chromium germanium telluride in R$\bar{3}$, scheme: MBD-FI, parts: layers by HSE06+MBD-FI (on r2SCAN+rVV10's structures) -> exfoliation energy in HSE06+MBD-FI 16.4 meV/Å²
MoMnTeO$_{6}$ in P2$_{1}$2$_{1}$2, scheme: MBD-FI, parts: layers by HSE06+MBD-FI (on r2SCAN+U+rVV10's structures) -> exfoliation energy in HSE06+MBD-FI 25.5 meV/Å²
2H-niobium diselenide, scheme: MBD-FI, parts: layers by HSE06+MBD-FI (on r2SCAN+rVV10's structures) -> exfoliation energy in HSE06+MBD-FI 21.61 meV/Å²
Bi$_{2}$SrO$_{4}$ in C2/m, scheme: MBD-FI, parts: layers by HSE06+MBD-FI (on r2SCAN+rVV10's structures) -> exfoliation energy in HSE06+MBD-FI 14.7 meV/Å²
BiSbTe$_{3}$ in R3m, scheme: MBD-FI, parts: layers by HSE06+MBD-FI (on r2SCAN+rVV10's structures) -> exfoliation energy in HSE06+MBD-FI 15.4 meV/Å²
TaZrS$_{4}$ in P2/m, scheme: MBD-FI, parts: layers by HSE06+MBD-FI -> exfoliation energy in HSE06+MBD-FI 18.7 meV/Å²
VS$_{3}$ in P2$_{1}$/m, scheme: MBD-FI, parts: layers by HSE06+MBD-FI (on r2SCAN+rVV10's structures) -> exfoliation energy in HSE06+MBD-FI 17.9 meV/Å²
BiBr$_{2}$F in Immm, scheme: MBD-FI, parts: layers by HSE06+MBD-FI (on r2SCAN+rVV10's structures) -> exfoliation energy in HSE06+MBD-FI 6.5 meV/Å²
GeSeS in P2$_{1}$/c, scheme: MBD-FI, parts: layers by HSE06+MBD-FI (on r2SCAN+rVV10's structures) -> exfoliation energy in HSE06+MBD-FI 11.1 meV/Å²
HfSe3 in P21/m, scheme: MBD-FI, parts: layers by HSE06+MBD-FI (on r2SCAN+D4's structures) -> exfoliation energy in HSE06+MBD-FI 17.0 meV/Å²
rhombohedral chromium(III) chloride in R$\bar{3}$, scheme: MBD-FI, parts: layers by HSE06+MBD-FI (on r2SCAN+U+rVV10's structures) -> exfoliation energy in HSE06+MBD-FI 9.6 meV/Å²
zirconium tungstate in P$\bar{3}$m1, scheme: MBD-FI, parts: layers by HSE06+MBD-FI -> exfoliation energy in HSE06+MBD-FI 28.7 meV/Å²
ZnPb$_{2}$O$_{2}$Cl$_{2}$ in C2/m, scheme: MBD-FI, parts: layers by HSE06+MBD-FI (on r2SCAN+rVV10's structures) -> exfoliation energy in HSE06+MBD-FI 16.9 meV/Å²
InSbSe in Pm, scheme: MBD-FI, parts: layers by HSE06+MBD-FI (on r2SCAN+rVV10's structures) -> exfoliation energy in HSE06+MBD-FI 13.4 meV/Å²
ZnAs2O4 in P21/c, scheme: MBD-FI, parts: layers by HSE06+MBD-FI (on r2SCAN+rVV10's structures) -> exfoliation energy in HSE06+MBD-FI 14.5 meV/Å²
Nb$_{5}$Se$_{2}$ in I4/mmm, scheme: MBD-FI, parts: layers by HSE06+MBD-FI -> exfoliation energy in HSE06+MBD-FI 40.1 meV/Å²
ZrTe3 in P21/m, scheme: MBD-FI, parts: layers by HSE06+MBD-FI (on r2SCAN+D4's structures) -> exfoliation energy in HSE06+MBD-FI 22.7 meV/Å²
AlAsSe$_{3}$ in Cmc2$_{1}$, scheme: MBD-FI, parts: layers by HSE06+MBD-FI (on r2SCAN+rVV10's structures) -> exfoliation energy in HSE06+MBD-FI 12.3 meV/Å²
CrO$_{5}$P in P4/n, scheme: MBD-FI, parts: layers by HSE06+MBD-FI (on r2SCAN+rVV10's structures) -> exfoliation energy in HSE06+MBD-FI 18.4 meV/Å²
SnPbO$_{2}$ in Pmmn, scheme: MBD-FI, parts: layers by HSE06+MBD-FI (on r2SCAN+rVV10's structures) -> exfoliation energy in HSE06+MBD-FI 21.6 meV/Å²
Mg3Si2O5(OH)4 in P31m, scheme: MBD-FI, parts: layers by HSE06+MBD-FI (on r2SCAN+rVV10's structures) -> exfoliation energy in HSE06+MBD-FI 34.5 meV/Å²
ZrOTe in P4/nmm, scheme: MBD-FI, parts: layers by HSE06+MBD-FI (on r2SCAN+D4's structures) -> exfoliation energy in HSE06+MBD-FI 22.8 meV/Å²
AlGeSe3 in P-31m, scheme: MBD-FI, parts: layers by HSE06+MBD-FI (on r2SCAN+D4's structures, with its gain from restacking) -> exfoliation energy in HSE06+MBD-FI 14.0 meV/Å²
SnPbS$_{2}$ in Pmc2$_{1}$, scheme: MBD-FI, parts: layers by HSE06+MBD-FI (on r2SCAN+rVV10's structures) -> exfoliation energy in HSE06+MBD-FI 31.8 meV/Å²
ZrSI in Pmmn, scheme: MBD-FI, parts: layers by HSE06+MBD-FI (on r2SCAN+rVV10's structures) -> exfoliation energy in HSE06+MBD-FI 14.2 meV/Å²
Bi$_{2}$OSe$_{2}$ in P4/nmm, scheme: MBD-FI, parts: layers by HSE06+MBD-FI (on r2SCAN+D4's structures) -> exfoliation energy in HSE06+MBD-FI 27.2 meV/Å²